First-principles data

HISS gives an O dangling bond (backed by one Si) near the interface of SiO2 on 3C-SiC(001) (at a depth of 3.6 Å in amorphous SiO₂ from interface 1) (remark: one site in one model; shallow levels aren't counted; its depth differs with its charge) a stable charge with the Fermi level at the VBM of 3C-SiC of 0.00 e and a stable charge with the Fermi level at the CBM of 3C-SiC of -1 e.